* InAl3B4As8 in Cm, Sb substituting for As (site 6 of 8), 1 in 24: LDA electronic DOS in a window of about ±0.4 eV centered on the Fermi energy 0.093 states/eV per atom